Calculated properties

Calculations on barium magnesium fluoride (Ba₂Mg₃F₁₀) (space group C2/m) with r2SCAN meta-GGA yield a rms displacement at 298 K (F, a) of 0.106 Å, a rms displacement at 298 K (F, b) of 0.113 Å and a rms displacement at 298 K (F, c) of 0.112 Å.
With r2SCAN meta-GGA, we obtain for ZnBaTe₂O₇ (space group Ama2) a largest Pockels coefficient of 1.32 pm/V, a largest n3r of 10.5 pm/V and a largest n3r over the permittivity along the field of 0.55 pm/V.
Calculations on BaLiBO₃ (space group P2₁/c) with HSE06 hybrid DFT yield an electronic permittivity of 2.94, a refractive index of 1.72, a birefringence of 0.081, a reflectance below the gap of 0.069 and an electronic polarisability of 7.10 Å³ per formula unit.
Calculations on lanthanum nickel aluminum sulfide (La₃NiAlS₇) (space group P6₃) with r2SCAN meta-GGA yield a mean phonon frequency (La) of 106 cm-1, a mean phonon frequency (Ni) of 142 cm-1, a mean phonon frequency (Al) of 340 cm-1 and a mean phonon frequency (S) of 228 cm-1.